Computed values

## Sc2Se3 [R-3]
DFT (r2SCAN) results
mh* (ab plane): 0.38 m₀
hole eff. mass (c direction): 1.3 m₀

## yttrium fluoride [P63/m, No. 176]
DFT (r2SCAN) results
mh* (ab plane): 3.7 m₀
hole eff. mass (c direction): 4.1 m₀

## ordered Sn0.5Ge0.5S [Pmc21, No. 26]
r²SCAN+rVV10 results
m*h,a: 0.35 m₀
b-axis hole mass mh,b: 0.57 m₀
hole eff. mass (c direction): 1.0 m₀

## CmHPo [P-6m2, No. 187]
DFT (r2SCAN) results
mh* (ab plane): 0.48 m₀
hole eff. mass (c direction): 2.0 m₀